First-principles data

marrite (AgPbAsS3), (001) surface, 7.2 Å film by HSE12 → computed min. direct gap 2.478 eV
Pd9Al2Bi (P4/mmm, no. 123) by MS-PBEl → electronic DOS in a window of about ±0.4 eV centered on the Fermi energy 0.560 states/eV per atom